Calculated properties

At the TASK level, Si on Ga's site with added H near the interface of Al2O3 on GaN(0001) (at a depth of 6.1 Å in GaN, measured from interface 1 between its Ga face (0001) and Al$_{2}$O$_{3}$) (remark: one site in one model; shallow levels aren't counted; the passivant doesn't stay bonded at the defect) shows an energetically favoured charge state with E$_{F}$ at the top of the GaN valence band of 2 e and a q(E$_{F}$ = E$_{CBM}$), GaN of 0.00 e.
According to DFT-r2SCAN, Si at the N site near the Si$_{3}$N$_{4}$-on-GaN polar-face interfaces (at a depth of 3.9 Å in GaN, measured from interface 1 between its Ga face (0001) and Si$_{3}$N$_{4}$) (remark: one site in one model; shallow levels aren't counted; includes a wider rearrangement of the stack) has an energetically favoured charge state with E$_{F}$ at the top of the GaN valence band of 3 e and a q(E$_{F}$ = E$_{CBM}$), GaN of -1 e.
At the HISS level, interstitial H near the interface of SiO$_{2}$ with GaN of either polarity (1.6 Å into the amorphous SiO2 from interface 1, the Ga face, (0001), of GaN against SiO2, bonded to 1 O at charge +1, bonded to 1 Ga at charge -1) (remark: one site in one model; shallow levels aren't counted) shows an energetically favoured charge state with E$_{F}$ at the top of the GaN valence band of 1 e and a q(E$_{F}$ = E$_{CBM}$), GaN of -1 e.
According to DFT-HSE06, a near-interface interstitial H atom in the Al$_{2}$SiO$_{5}$-on-GaN(0001) stack (3.3 Å inside the amorphous Al$_{2}$SiO$_{5}$ from interface 2, where it meets the N face (000$\bar{1}$) of GaN, charge +1 geometry bonded to 1 O, charge -1 geometry bonded to 2 Al) (remark: one site in one model; shallow levels aren't counted; includes a wider rearrangement of the stack) has an energetically favoured charge state with E$_{F}$ at the top of the GaN valence band of 1 e and a q(E$_{F}$ = E$_{CBM}$), GaN of -1 e.